amorphous In-Ga-Zn-O (In:Ga:Zn = 2:1:1), In atom (bonded to 6 O; 2.87 Å from the defect) at an O vacancy (charge +2; the missing O was bonded to 4 In; nearest metals In at 2.1 Å, In at 2.2 Å, In at 2.6 Å, In at 2.9 Å and In at 3.5 Å) | r2SCAN (remark: not checked against measurements; a learned potential made the glass; without the cell's charged background, about 0.2 eV higher per unit of positive charge; with the core hole its sign may differ) | In 1s binding energy shift in the initial-state approximation, relative to the In mean in the pristine film 0.43 eV | In 1s binding energy shift in the initial-state approximation, relative to the same atom without the defect 0.16 eV